When TcMnOs₆ (P-6m2) is calculated with r²SCAN, the volume per atom is 13.8 Å³/atom.

We ran r²SCAN on Ru7C (P3m1) and found that its density is 11.91 g/cm^3, its E_compound − E_competing phases is 57 meV per atom, its crystal binding energy relative to isolated atoms is 6.40 eV/atom and its DOS at EF is 0.68 per eV per atom.

We ran r²SCAN on Mg₃Rh₂H₁₂ (P-3) and found that its average H₂ desorption energy for complete release is 0.55 eV per molecule and its total releasable H₂ content by weight is 4.16 %.

When Ni₂Pd₃Cu (C2/m) is calculated with r²SCAN, the magnetic moment per atom is 0.46 Bohr magnetons per atom.

When Fe5AgSe2 (P4mm) is calculated with r²SCAN+rVV10, the volume per atom is 16.9 Å³/atom.

We ran r²SCAN+rVV10 on Cu3BO3 (C2/m) and found that its density is 4.39 g/cm^3 and its crystal binding energy relative to isolated atoms is 5.02 eV/atom.

We ran r²SCAN on Ni₃Pb₂S₂ (R-3m) and found that its density is 8.73 g/cm^3, its E_compound − E_competing phases is 4 meV per atom, its crystal binding energy relative to isolated atoms is 4.02 eV/atom and its DOS at EF is 0.46 per eV per atom. In experiments on it, the density is 8.867 g/cm³ (β, shandite, X-ray).

We ran r²SCAN+rVV10 on BiP₂O₆F (P-1) and found that its magnetic moment per atom is 0.00 Bohr magnetons per atom.

When La₂VO₅ (P-1) is calculated with r²SCAN+U, the density is 5.51 g/cm^3 and the E_compound − E_competing phases is 98 meV per atom.

We ran r²SCAN+rVV10 on LaCo₂As₃ (C2/c) and found that its density is 7.69 g/cm^3, its E_compound − E_competing phases is 90 meV per atom, its crystal binding energy relative to isolated atoms is 4.57 eV/atom and its DOS at EF is 0.51 per eV per atom.

We ran r²SCAN+U on the LiMoO₂(105) surface (I4₁/amd) and found that its γ_surf is 1.51 J/m².

We ran r²SCAN on the MgTi₂CN₂(01-14) surface (P-3m1) and found that its γ_surf is 1.39 J/m².

We ran r²SCAN on Na₂Ti₂NbTe₅ (Pmm2) and found that its compression modulus is 45 GPa.

We ran r²SCAN on W4Ge3 (P4/mmm) and found that its density is 14.81 g/cm^3, its E_compound − E_competing phases is 97 meV per atom, its crystal binding energy relative to isolated atoms is 6.12 eV/atom and its DOS at EF is 0.28 per eV per atom.

We ran r²SCAN on ScMoN₂ (Fd-3m) (no spin) and found that its E_f is -1.29 eV/atom.

When KSrNbMoO₆ (Fddd) is calculated with r²SCAN, the volume per atom is 12.7 Å³/atom.